Computed values

Formula	Space group	System	Theory	Remark	Energy of the pair relative to the two isolated defects [eV]
Cs7KCd4Pb4	No. 8	middle pair	PET-MAD-S 1.6 (machine-learned potential)	-	-0.003
NbGa5Se9	No. 1	middle pair	WC	doubtful: it includes the strain energy of another functional's geometry	0.005
HfZr7S4	No. 12	close pair	DFT (LDA)	doubtful: it includes the strain energy of another functional's geometry	-0.010
Ti9Ge2Te16	No. 160	far pair	MACE-MPA-0 (machine-learned potential)	doubtful: it includes the strain energy of another functional's geometry	-0.134
Ti4Nb4Mo7Pb	No. 65	middle pair	MACE-MPA-0 (machine-learned potential)	-	0.078
AlSi6CGe6	No. 1	far pair	PET-OMAD-S (machine-learned potential)	-	0.145
Zr7TaAu2C4As2	No. 8	close pair	DFT-r2SCAN	doubtful	-0.001
Sc5CNCl7	No. 1	close pair	DFT-PBEsol	doubtful: the reference from which the result counts may be unsound	0.240